| Crystal | Case | Functional | Remark | log₁₀ of the reaction probability per gas-surface collision at 300 °C, without blocking by the layer |
|---|---|---|---|---|
| CH<sub>3</sub>CH<sub>2</sub>OH* → CH<sub>3</sub>CH<sub>2</sub>O* + H* on Rh(111) already carrying 3.0 × 10¹⁴ CH<sub>2</sub>CHCH<sub>2</sub>/cm² | in-plane cell area 1.01 nm² | harmonic transition-state theory on rev-vdW-DF2 | this method missed its lab check on clean surfaces' barriers; any barrier to entering the layer is left out | -2.7 |
| dissociation of adsorbed HCOOH into adsorbed HCO and OH on Ir(211) with 1.6 cyclopentadienyl (Cp) per nm² already adsorbed | in-plane cell area 1.82 nm² | harmonic transition-state theory on RPBE//rev-vdW-DF2 | any barrier to entering the layer is left out | -7.6 |
| formation of 2 NH<sub>2</sub>* from N<sub>2</sub>H<sub>4</sub>* on Mo(110) at a precoverage of 1.1 C<sub>6</sub>H<sub>6</sub> nm⁻² | in-plane cell area 1.75 nm² | harmonic transition-state theory on RPBE//rev-vdW-DF2 | any barrier to entering the layer is left out | -1.2 |
| the reaction CH3CH(CH3)OH* → CH3CH(CH3)O* + H* on Ru(0001) precovered with 0.6 cymene per nm² | 1.59 nm² cell, cymene: p-cymene | harmonic transition-state theory on RPBE//rev-vdW-DF2 | any barrier to entering the layer is left out; may be too fast, as any rise to the separated fragments isn't counted | -10.3 |